Calculated properties

- delta-SrSiO$_3$, substitutional chromium impurity at the silicon site (site 3 of 3), 1 in 6: r2SCAN total spin magnetic moment of the cell 2 μ_B, largest local spin magnetic moment μ$_{spin}$ 1.554 μ_B
- α-V$_2$O$_5$, substitutional iridium impurity at the vanadium site, 1 in 8: PBEsol total spin magnetic moment of the cell 2 μ_B, largest local spin magnetic moment μ$_{spin}$ 0.703 μ_B
- Ag$_3$NO$_3$Se (R3c, No. 161), substitutional bromine impurity at the selenium site, 1 in 4: PBEsol total spin magnetic moment of the cell 0.982 μ_B, largest local spin magnetic moment μ$_{spin}$ 0.165 μ_B
- Sr2CoTaO6 (Fm-3m), K substituting for Sr, 1 in 8: PBEsol+SOC total spin magnetic moment of the cell 0.981 μ_B, largest local spin magnetic moment μ$_{spin}$ 0.188 μ_B, max. abs. orbital moment on a single atom 0.030 μ_B
- Sr$_3$GeO$_5$ (I4/mcm, No. 140), substitutional indium impurity at the germanium site, 1 in 4: PBEsol total spin magnetic moment of the cell 1 μ_B, largest local spin magnetic moment μ$_{spin}$ 0.222 μ_B
- HfGeO$_4$ (I4$_1$/a, No. 88), substitutional arsenic impurity at the oxygen site, 1 in 16: BEEF-vdW total spin magnetic moment of the cell 1 μ_B, largest local spin magnetic moment μ$_{spin}$ 0.223 μ_B
- NbNaS$_6$ (Cc, No. 9), neutral sodium vacancy, 32-atom cell: PBEsol total spin magnetic moment of the cell 1 μ_B, largest local spin magnetic moment μ$_{spin}$ 0.145 μ_B
- zircon VGdO$_4$, substitutional phosphorus impurity at the oxygen site, 1 in 24: PBEsol+SOC (remark: doubtful) total spin magnetic moment of the cell 42.73 μ_B, largest local spin magnetic moment μ$_{spin}$ 6.745 μ_B, max. abs. orbital moment on a single atom 0.022 μ_B
- AlPtTa (F-43m, No. 216), neutral aluminum vacancy, 24-atom cell: optB86b-vdW (remark: doubtful) total spin magnetic moment of the cell 0.181 μ_B, largest local spin magnetic moment μ$_{spin}$ 0.027 μ_B
- SnTl$_2$F$_2$Cl$_4$ (C2/m, No. 12), substitutional mercury impurity at the thallium site, 1 in 8: rVV10 total spin magnetic moment of the cell 1 μ_B, largest local spin magnetic moment μ$_{spin}$ 0.502 μ_B
- ordered Pb$_2$SnSe$_{2.5}$Te$_{0.5}$ (P3m1, No. 156), substitutional indium impurity at the lead site (site 1 of 4), 1 in 12: PBEsol (remark: doubtful) total spin magnetic moment of the cell 0.301 μ_B, largest local spin magnetic moment μ$_{spin}$ 0.057 μ_B
- ordered Ba$_{0.25}$Sr$_{0.75}$S (P4/mmm, No. 123), neutral strontium vacancy (site 1 of 2), 32-atom cell: r2SCAN+rVV10 (remark: doubtful: the moment doesn't fit the electron count, so bands are partly filled on this k-mesh) total spin magnetic moment of the cell 1.782 μ_B, largest local spin magnetic moment μ$_{spin}$ 0.241 μ_B
- AlGa$_5$N$_5$As (P3m1, No. 156), neutral gallium vacancy (site 2 of 5), 48-atom cell: PBEsol (remark: doubtful) total spin magnetic moment of the cell 0.102 μ_B, largest local spin magnetic moment μ$_{spin}$ 0.013 μ_B
- M-TaYO$_4$ (C2/c, No. 15), substitutional palladium impurity at the yttrium site, 1 in 4: mBJ total spin magnetic moment of the cell 1 μ_B, largest local spin magnetic moment μ$_{spin}$ 0.709 μ_B
- BiLiCs$_2$Cl$_6$ (Fm-3m, No. 225), substitutional zirconium impurity at the bismuth site, 1 in 4: r2SCAN total spin magnetic moment of the cell 0.999 μ_B, largest local spin magnetic moment μ$_{spin}$ 0.713 μ_B
- ScSH (P-6m2), Cd substituting for Sc, 1 in 8: DD-RSH-CAM (remark: doubtful) total spin magnetic moment of the cell 0.250 μ_B, largest local spin magnetic moment μ$_{spin}$ 0.023 μ_B
- Ta$_2$MgO$_6$ (P4$_2$/mnm, No. 136), substitutional cobalt impurity at the magnesium site, 1 in 4: LDA total spin magnetic moment of the cell 3.001 μ_B, largest local spin magnetic moment μ$_{spin}$ 2.517 μ_B
- thortveitite (Sc$_2$Si$_2$O$_7$) (C2/m, No. 12), substitutional iron impurity at the scandium site, 1 in 8: PBEsol total spin magnetic moment of the cell 5 μ_B, largest local spin magnetic moment μ$_{spin}$ 3.954 μ_B
- GaInCdO$_4$ (Cm, No. 8), substitutional silver impurity at the cadmium site, 1 in 4: MGGAC (remark: doubtful: the run may have ended in a false, metastable or unconverged electronic or spin state) total spin magnetic moment of the cell 0.948 μ_B
- alpha-PbCl2-type MnF$_2$, neutral lithium at an interstitial site, 24-atom cell: PBEsol (remark: not the ground state; doubtful: the moment doesn't fit the electron count, so bands are partly filled on this k-mesh) total spin magnetic moment of the cell 39.41 μ_B, largest local spin magnetic moment μ$_{spin}$ 4.390 μ_B
- CrMo$_2$VO$_6$ (R3, No. 146), neutral vanadium vacancy, 40-atom cell: PBEsol (remark: doubtful: the cell, or its vacuum, may be too small for this result) total spin magnetic moment of the cell 3.001 μ_B, largest local spin magnetic moment μ$_{spin}$ 1.996 μ_B
- KNiIrCl6 (P312), neutral Cl vacancy, 27-atom cell: r2SCAN total spin magnetic moment of the cell 4.999 μ_B, largest local spin magnetic moment μ$_{spin}$ 1.567 μ_B
- MgZnCo4S8 (F-43m), neutral Cu interstitial, 28-atom cell: HSE06 (remark: doubtful) total spin magnetic moment of the cell 0.250 μ_B, largest local spin magnetic moment μ$_{spin}$ 0.433 μ_B
- β-NaFeO2-type MgSiN$_2$, substitutional antimony impurity at the magnesium site, 1 in 8: v2-sregTM total spin magnetic moment of the cell 1.002 μ_B, largest local spin magnetic moment μ$_{spin}$ 0.293 μ_B
- Bi$_2$Ca$_2$O$_7$ (Imma, No. 74), substitutional germanium impurity at the bismuth site (site 2 of 2), 1 in 8: r2SCAN+rVV10 total spin magnetic moment of the cell 1 μ_B, largest local spin magnetic moment μ$_{spin}$ 0.190 μ_B
- alpha-Ga4GeO8 (C2/m), Mo substituting for Ga (4-fold site), 12.5% Mo: PBEsol (remark: doubtful: the moment doesn't fit the electron count, so bands are partly filled on this k-mesh) total spin magnetic moment of the cell 2.624 μ_B, largest local spin magnetic moment μ$_{spin}$ 1.452 μ_B
- VNbO4 (C2/c), neutral O vacancy (3-fold site), 24-atom cell: r2SCAN total spin magnetic moment of the cell 8 μ_B, largest local spin magnetic moment μ$_{spin}$ 1.837 μ_B
- AlCo$_7$ (Fm-3m, No. 225), substitutional gallium impurity at the cobalt site (next to 12 Co), 1 in 28: r2SCAN (remark: doubtful) total spin magnetic moment of the cell 44.19 μ_B
- GaSr$_2$BaO$_4$F (I4/mcm, No. 140), substitutional germanium impurity at the gallium site, 1 in 4: vdW-DF-cx (remark: doubtful: the moment doesn't fit the electron count, so bands are partly filled on this k-mesh) total spin magnetic moment of the cell 0.893 μ_B, largest local spin magnetic moment μ$_{spin}$ 0.180 μ_B
- ordered Ga$_{0.75}$Al$_{0.25}$BN$_2$ (Cm, No. 8), neutral gallium vacancy (site 1 of 2), 32-atom cell: LDA total spin magnetic moment of the cell 1.003 μ_B, largest local spin magnetic moment μ$_{spin}$ 0.332 μ_B
- O1-NiO$_2$, substitutional copper impurity at the nickel site, 1 in 9: mBEEF total spin magnetic moment of the cell 1 μ_B, largest local spin magnetic moment μ$_{spin}$ 0.534 μ_B
- Ga$_7$Te$_{10}$ (R32, No. 155), substitutional manganese impurity at the gallium site (site 1 of 3), 1 in 14: PBEsol (remark: doubtful: the moment doesn't fit the electron count, so bands are partly filled on this k-mesh) total spin magnetic moment of the cell 4.25 μ_B, largest local spin magnetic moment μ$_{spin}$ 3.919 μ_B